DFT results

strontium silver gold nitride Sr₄AgAuN [#63]
functional: r2SCAN meta-GGA
formation energy per atom: -0.53 eV per atom